Simulation summary

trigonal TaMn₃ (P3m1, trigonal) by r2SCAN+rVV10 -> net spin moment 0.00 Bohr magnetons per atom
monoclinic Cu₂AlSe₃ (Cc, monoclinic) by r2SCAN+rVV10 -> atomic volume 20.9 Å³/atom
monoclinic LiSrGaN₂ (C2/m, monoclinic) by an estimate of Ce³⁺'s light (r2SCAN+U ΔSCF and a learned potential's force constants) -> predicted Stokes shift ΔS of the Ce³⁺ activator 0.20 eV, estimated spectral width of each of the two luminescence bands of trivalent cerium at 300 K 185 meV
tetragonal SrMgAu₅ (I4̄m2, tetragonal) by DFT (r2SCAN) -> shear modulus 23 GPa, tensile modulus 64 GPa
orthorhombic Ca₄Ti₃O₁₀ (Pbca, orthorhombic), neutral oxygen monovacancy (VO), O-rich growth conditions by DFT (r2SCAN) -> ΔE_f 5.39 eV
rhombohedral SrZn(CO₃)₂ (R3̄, rhombohedral) by DFT (r2SCAN) -> formation energy per atom -2.00 eV per atom
tetragonal Ag₂CuPSe₄ (I4̄, tetragonal) by hybrid DFT (HSE06) -> calculated min. direct gap 1.29 eV
In3GeO6 (Cmc21) by DFT (r2SCAN) -> atomic volume 12.9 Å³/atom
orthorhombic TiCu₆Zn (Pmm2, orthorhombic) by r2SCAN+rVV10 -> bulk elastic modulus 157 GPa
cubic CoAl₂O₄ (Fd3̄m, cubic), neutral oxygen monovacancy (VO) by DFT (r2SCAN) -> net moment change per monovacancy (ΔM_vac) 0.00 μ_B
tetragonal Ba₇ZnW₈O₃₂ (I4̄, tetragonal), spin polarisation off by B3LYP -> atomic volume 16.8 Å³/atom
RbHg(NO3)Cl2 (P63/mmc) by r2SCAN+rVV10 -> atomic volume 19.6 Å³/atom